* a Se vacancy with added 2 H near the interface of amorphous Al2O3 on monolayer WSe2, 1.6 Å into the monolayer WSe2 from interface 1: TASK (remark: one site in one model; shallow levels aren't counted; includes a wider rearrangement of the stack) most stable charge state for E$_{F}$ at the valence band maximum of monolayer WSe$_{2}$ 2 e, charge state with the lowest formation energy for E$_{F}$ at the CBM of ML WSe$_{2}$ -2 e